We ran HSE06 on an As vacancy near the interface of Al2O3 on In0.5Ga0.5As(110) (3.1 Å into the In0.5Ga0.5As from interface 1, the upper (110) face of In0.5Ga0.5As against Al2O3, at a site bonded to 2 Ga + 2 In) (remark: one site in one model; one charge is only metastable; not converged with the cell's size; this method missed its lab check) and found that its +2/+1 trap level above the valence band edge of amorphous Al$_{2}$O$_{3}$ is 3.75 eV and its CTL (+2/+1) depth below the a-Al$_{2}$O$_{3}$ CBM is 1.68 eV.